Computed values

[PBEsol] HgCd2SeTe2 [P3m1, no. 156], neutral v_Te (site 3 of 4), 36-atom supercell, referenced to the pure elements: energy of formation = 1.4 eV
[DD-PBE0] GaCuSi2O6 [R3, no. 146], neutral Cu_Si (site 1 of 2), 40 atoms per supercell (remark: doubtful: the k-mesh, or the interpolation on it, may be too coarse): calculated highest occupied to lowest unoccupied eigenvalue gap = 0.670 eV
[r²SCAN+D3(BJ)] PdSe6I2 [P-1, no. 2], nanosheet, 4-layer-thick film: ionisation energy = 5.7 eV
[r²SCAN+rVV10] lonsdaleite Ge, H_Ge, on 1 of 48 sublattice sites: substitution energy = 2.2 eV